r2SCAN ΔSCF on r2SCAN+rVV10 geometries gives a surface W atom (bonded to 10 W, and to Cl of the adsorbate; level with the adsorbate-free surface's top heavy atom; one of 3 alike) beside the adsorbed product of the step MoO2Cl2 → MoO2Cl* + Cl* on adsorbate-free W (110) facet (adsorbed at an areal density of 0.88/nm²) (remark: its lab check passed, but had no case like this; the product may have lower forms) a W 4f7/2 core-level binding energy (CLBE, Fermi-level reference, aligned to one measured peak) of 31.22 eV, a XPS chemical shift of W 4f7/2 from the substrate component of -0.17 eV, an initial-state W 4f7/2 chemical shift referenced to the substrate signal of 0.03 eV and a screening component of the substrate-referenced tungsten 4f7/2 binding-energy shift of -0.20 eV.
RPBE ΔSCF on r2SCAN+rVV10 geometries predicts that a surface W atom (bonded to 3 C; level with the surface's top heavy atom; one of 12 alike) of bare WC(0001), ending in W (remark: its lab check passed, but had no case like this; the slab is probably too thin, so it may be 0.4 eV off; its calibration, in a metal, may not carry over) has a W 4f7/2 core-level binding energy (CLBE, Fermi-level reference, aligned to one measured peak) of 31.34 eV.